| Formula | Symmetry | Theory | Bulk modulus K [GPa] |
|---|---|---|---|
| In8P3As2Sb3 | P3m1 | PET-MAD-S 1.6 (machine-learned potential) | 53 |
| Hg4SeTe3 | P3m1 | GGA-PBE | 35 |